First-principles data

| compound | space group | system | functional | remark | result |
|---|---|---|---|---|---|
| hydroxylated α-Al2O3(0001) termination with 15.3 μ-OH/nm² | - | surface O atom (bonded to Al, and to Si of the adsorbate; 0.5 Å above the adsorbate-free surface's top heavy atom) beside intact adsorbed Si2Cl6, adsorbate coverage of 0.73 per nm² | r2SCAN ΔSCF on r2SCAN+rVV10 geometries | its lab check passed, but had no case like this; partly dissociated, with a bond stretched by over 18%; a bond of the surface opens | binding energy Eb of the oxygen 1s level with respect to the vacuum level of the surface without adsorbates (calibrated to one measured line) 534.71 eV; O 1s core-level shift with respect to the substrate line 0.47 eV; initial-state contribution to the substrate-referenced oxygen 1s binding-energy shift 0.59 eV; final-state (screening) contribution to the O 1s binding energy shift from the substrate line -0.12 eV |
| the gas-phase reaction InMe2(GeH3) → InMe2 + GeH3 | - | - | a collision-limit estimate on r2SCAN-D4//PBE0-D3(BJ) | not checked against measurements | upper limit of log10 k∞ (k∞ in s⁻¹) at 200 °C -9.4; upper limit of log10 k∞ (k∞ in s⁻¹) at 300 °C -4.8; upper limit of log10 k∞ (k∞ in s⁻¹) at 400 °C -1.6 |
| SiO2(0001) (α-quartz, 9.7 geminal silanols/nm²) | - | surface O atom (bonded to H, and to F of the adsorbate; donating an H bond to O; 1.6 Å above the adsorbate-free surface's top heavy atom) beside reacted F2 (split into FHO (with OH from the slab, with no bond to the surface) and F (on Si)), adsorbate coverage of 0.70 per nm² | r2SCAN+rVV10 | other products may be lower | d(O–H) 0.99 Å; d(O–F_ads) 1.44 Å; H···O distance of the donated hydrogen bond 1.85 Å |
| interstitial O2 molecule in InGaZnO4 (amorphous, low density, 5.53 g/cm³) | - | site by a void, relaxed structure for q = 0: triplet O2, zero metal coordination on each O | DFT (r2SCAN) | a learned potential made the glass; not checked against measurements, and a related check on crystals missed; one site in one model | (0/2-) level's depth below the conduction band minimum -0.04 eV; (0/-) level's depth below the conduction band minimum -0.19 eV; (-/2-) level's depth below the conduction band minimum 0.10 eV |
| second intermediate in the aqueous cleavage of the Si-N bond of Si(OSiH3)2(NH2)-NHSiH3 (a cluster model of silicon oxynitride) by F⁻ | - | 3 further explicit waters, etchant at 1 mol/L, associative path; at this point: adduct | ωB97M-V/SMD//B3LYP-D4 | - | WBI of the Si–N bond to the leaving group 0.79; IAO charge on the central Si atom 1.83 e; q_IAO(leaving N) -1.18 e; Wiberg bond index (WBI) for the new Si-F bond 0.45 |
| ZrB2 (zirconium boride) | P6/mmm, #191 | H interstitial, lowest-energy site, H coordinated by 1 B, relative to gas-phase H2 | r2SCAN+rVV10 on rescaled r2SCAN geometries | not checked against measurements | solution energy E_sol excluding zero-point energy 1.40 eV; solution energy E_sol with r²SCAN ZPE 1.54 eV |
| reaction H2* + Br* → HBr* + H* on Mo(110) precovered with 3.6 Br per nm² | - | periodic surface cell of 1.12 square nanometres | r2SCAN+rVV10//rev-vdW-DF2 | not checked against measurements | energy of reaction with all species adsorbed separately 1.41 eV |
| diamond cubic elemental silicon | Fd-3m, #227 | vanadium interstitial, total spin moment of 3 μB in the +2 charge state and 4 μB in the +1 charge state | DD-r2SCAN | this level is far from its measurements | (2+/+) level relative to the valence band maximum 0.40 eV; (2+/+) level's depth below the conduction band minimum 0.74 eV |
| Ru(0001), with a quarter layer of O in hcp hollows (2×2) | - | surface Ru atom (bonded to H, O and 9 Ru; 1.1 Å below the adsorbate-free surface's top heavy atom; one of 2 alike) beside reacted SiH2Cl2 (split into ClHSi (on O and Ru), H (on Ru) and Cl (on Ru)), coverage 0.99 per nm² | RPBE ΔSCF on r2SCAN+rVV10 geometries | its lab check passed, but had no case like this; other products may be lower | Fermi-referenced Ru 3d5/2 XPS binding energy calibrated to a single measured peak 280.00 eV; Ru 3d5/2 core-level shift with respect to the substrate line 0.01 eV |
| Al(CH3)F2* → AlF2* + CH3* on W(110) | - | - | RPBE//rev-vdW-DF2 | no saddle, as the path falls straight to the products | activation energy along the proposed path, from the adsorbed reactant 0.12 eV; apparent activation energy along the proposed path, relative to the reactant in the gas phase -0.99 eV |
| 2H-MoS2 | P63/mmc | N on S's site next to Nb on Mo's site, 2H polytype, at the measured lattice, charge 0, Cs symmetry, local vibrational mode: the 3rd highest of 4 | DFT (r2SCAN) | - | KE(defect N)/KE(mode) 0.93; kinetic energy fraction of the mode localized on the larger contributor of the 2 Mo neighbors at 1.99 Å from the defect N 0.02; kinetic energy fraction of the mode localized on the smaller contributor of the 2 Mo neighbors at 1.99 Å from the defect N 0.02; angle between the c axis and the displacement of the defect N atom 90 deg |
| freestanding anatase-phase (I41/amd) TiO2 nanosheet with (112) faces and 6 cation layers | - | surface loading of 3 HF for every 29 Å² of each face | one-shot HSE06 on r2SCAN+rVV10 orbitals and geometries | not checked against measurements; these methods wrongly put other TiO2 phases below rutile | energy relative to bulk rutile (P42/mnm) and isolated HF at 0 K -373.0 meV per cation; relative energy of the corresponding bulk phase (bulk rutile, P42/mnm, taken as zero) -90.5 meV per cation |